clean Ru(0001) surface versus an a-SiO2 surface with 4.1 OH groups per nm², initial uptake of tricarbonyl(trimethylenemethane)ruthenium after the inhibitor 1,3-dimethylimidazol-2-ylidene (100 Pa; a full layer wherever it stays), precursor at 10 Pa by transition-state theory on optB88-vdW//r²SCAN+rVV10 (no better than guessing on published processes) (remark: r2SCAN+rVV10 missed its lab check on sticking probabilities; first steps on ideal surfaces, not a film's selectivity; one patch of a glass that a learned potential made; the limits are for a further step that takes 1 s or no time; the reference surface relaxed to a lower form; the slab has a lower form; this approach missed its lab check on selectivity; uptake on Ru(0001) may be too low; uptake on SiO2 may be too high) -> lower limit of log10 of the uptake-rate ratio Ru(0001)/SiO2 at 150 °C -39.3, lower limit of log10 of the uptake-rate ratio Ru(0001)/SiO2 at 250 °C -31.7, lower limit of log10 of the uptake-rate ratio Ru(0001)/SiO2 at 350 °C -26.6, upper bound for the uptake rate on Ru(0001) relative to that on SiO2, as log10, at 150 °C -38.1, upper bound for the uptake rate on Ru(0001) relative to that on SiO2, as log10, at 250 °C -28.3, upper bound for the uptake rate on Ru(0001) relative to that on SiO2, as log10, at 350 °C -23.1